prereaction complex for gas-phase formation of Cu(OOH) and HCl from CuCl and H2O2 by protonolysis, singlet state by r²SCAN-D4//ωB97X-D3(BJ) (remark: not checked against measurements) → ΔH(298 K) relative to separated reactants -116.8 kJ/mol
4H-silicon carbide [P6_3mc], Mn_Si center, 4H, site Si_k, q = +1, 2S = 2, n_def = 1 × 10²⁰ cm⁻³, no phonon-carrier scattering, directional avg. by PBEsol (partly with r²SCAN force constants) + T-matrix and Boltzmann transport (remark: the same calculation in r2SCAN missed its lab check on dopants that give free carriers; the defect's scattering is probably a little low; leaves out scattering by the defect's spin or reorientation; from a small supercell, whose images affect the defect strongly) → lattice thermal conductivity at 300 K with a boundary scattering length of 20 nm 24.8 W m⁻¹ K⁻¹, lattice thermal conductivity at 300 K with a boundary scattering length of 100 nm 54.3 W m⁻¹ K⁻¹, lattice thermal conductivity at 300 K with a boundary scattering length of 1000 nm 109 W m⁻¹ K⁻¹
hydroxylated rutile SnO2(110), with 4.7 terminal OH and 4.7 bridging OH per nm², after adsorbing 0.8 HF per nm², lateral cell area of 1.29 nm² by r²SCAN+rVV10 (remark: sensitive to the slab's thickness) → mean QTAIM (Bader) atomic charge in the starting surface, surface Sn subsequently bonded to 1 added F 2.60 e, avg. Bader partial charge, surface Sn carrying 1 added F, after modification 2.65 e, pre-modification average Sn–O back-bond distance (bonds that remain unbroken) at surface Sn sites that bind 1 added F 2.078 angstrom, mean bond distance from surface Sn carrying 1 added F to its back-bonded O neighbours, intact bonds, after modification 2.065 angstrom
amorphous-phase InGaZnO4, Ga atom (bonded to 4 O; 3.20 Å from the defect) at an O vacancy holding one H (charge +1; as H on metal; the missing O was bonded to 3 In; nearest metals In at 2.0 Å, In at 2.1 Å, In at 2.3 Å, Zn at 3.1 Å and In at 3.1 Å) by HSE06 on r²SCAN geometries (remark: such values missed their lab check; a learned potential made the glass) → ⁷¹Ga quadrupole coupling C_Q (eQV_zz/h) -16.6 MHz
α-Al2O3(0001) (hydroxylated, bridging OH: 15.3 nm⁻²), band of the skeletal bend at Al bonded to six O (mixed with the antisymmetric Al-O stretch of O bonded to two Al and Hf; skeletal bend at Hf bonded to six O; one mode per cell) at the reacting site after the step O-H* + Hf(OMe)4 → O-Hf(OMe)3* + MeOH, lateral cell size 1.4 nm² by DFT-PBEsol (remark: not checked against measurements; the product may have lower forms; less sure, as it couples to atoms that were held) → IR band intensity per simulation cell (electric field along the surface normal) 42 km/mol
amorphous oxide with a metal composition of In:Ga:Zn = 1:3:2, O atom (of a hydroxyl; neighbours Ga at 1.96 Å (which has 4 O), Zn at 1.99 Å (4 O), Zn at 2.14 Å (4 O); H at 1.017 Å; 1.02 Å from the defect) at interstitial H (charge -1; as a hydroxyl; nearest metals Ga at 2.4 Å, Zn at 2.5 Å, Zn at 2.5 Å, Zn at 2.7 Å and Ga at 2.7 Å) by HSE06 ΔSCF on r²SCAN geometries (remark: a learned potential made the glass; metals trap two of the electrons, and in HSE06 such forms are almost never as stable as charge +1; includes a lasting rearrangement of the glass; without the cell's charged background, about 0.2 eV higher per unit of positive charge) → O 1s core-level shift (CLS) from the mean O binding energy in the pristine film 1.63 eV
β-silicon nitride [P6_3/m], V_N-O_N complex, charge 0, C1 but nearly Cs symmetry, atom: the defect's O, with 2 Si as neighbours by HSE06 at r²SCAN's lattice → Einstein frequency along the stiffest axis (all other atoms fixed) 833 1/cm
gas-phase reaction GeMeCl3 → GeMeCl2 + Cl by a collision-limit estimate on PBE0-D3(BJ) (remark: not checked against measurements) → log10 of the upper limit to the high-pressure-limit rate constant (s⁻¹) at 200 °C -25.1, log10 of the upper limit to the high-pressure-limit rate constant (s⁻¹) at 300 °C -17.6, log10 of the upper limit to the high-pressure-limit rate constant (s⁻¹) at 400 °C -12.4
dried a-SiO2 slab with a free OH coverage of 1.4 nm⁻² and strained Si exposed at the surface, surface Si atom (bonded to 5 O; 2.0 Å below the adsorbate-free surface's top heavy atom) beside reacted CO2 (inserted into a surface Si-O bond), coverage 0.69 × 10¹⁴ cm⁻² by r²SCAN on r²SCAN+rVV10 geometries (remark: one small patch, and a learned potential made the glass; the surface is metastable, as it has a lower form; other products may be lower) → net Bader charge of the silicon atom in the ground state 3.21 e, final-state partial charge on Si from Bader analysis, including the charge of the core hole 3.29 e
wurtzite GaN with 12.5% Ca and 12.5% Ti on the cation sublattice, stress-free, Ga36Ca6Ti6N48 SQS supercell, one configuration by DFT (LDA) (remark: not checked against measurements) → static dielectric constant perpendicular to c at fixed strain 11.56, ε_zz (static, z ∥ c) at constant strain 13.32
Pca2₁ Hf0.5Zr0.5O2 with 6.25% Sn on the cation sites, stress-free, one Hf15Zr15Sn2O64 SQS, most favourable unconstrained ferroelectric reversal path identified in a cell of 32 f.u. by r²SCAN+rVV10 (remark: not checked against measurements) → polarization reversal barrier 56.4 meV per formula unit
amorphous oxide with a metal composition of In:Ga:Zn = 1:2:1, O atom (bonded to 2 In and 2 Zn; 3.83 Å from the defect) at an O vacancy (charge +2; the missing O was bonded to 1 In and 2 Ga; nearest metals Ga at 2.1 Å, In at 2.4 Å, Ga at 2.5 Å, Ga at 3.2 Å and Ga at 3.4 Å) by DFT (r2SCAN) (remark: not checked against measurements; a learned potential made the glass; without the cell's charged background, about 0.2 eV higher per unit of positive charge; with the core hole its sign may differ) → ΔE_B(O 1s, initial state) with respect to the pristine-film O average 0.19 eV, initial-state chemical shift of the O 1s XPS binding energy from the same atom's defect-free value 0.17 eV